1. NbSi2 [#180], C40, [01-10](0001) shear, all other σ_ij = 0: r2SCAN distance between the Si-Si neighbours that the load stretches most (at 0% shear strain) 2.557 Å, distance between the Si-Si neighbours that the load stretches most (at 1.4% shear strain) 2.563 Å, distance between the Si-Si neighbours that the load stretches most (at 3.5% shear strain) 2.574 Å, distance between the Si-Si neighbours that the load stretches most (at 7% shear strain) 2.596 Å, distance between the Si-Si neighbours that the load stretches most (at 10.5% shear strain) 2.625 Å, distance between the Si-Si neighbours that the load stretches most (at 14% shear strain) 2.661 Å